Computed values

Calculations on an In atom (bonded to 5 O at 2.06 to 2.22 Å) in amorphous InGaZnO4 (cooled at 270 K/ps) (defect-free, quenched sample 8) with LAK on r2SCAN geometries (remark: such values missed their lab check, which had only other elements; a learned potential made the glass) yield a quadrupole coupling C_Q of ¹¹⁵In of -213 MHz.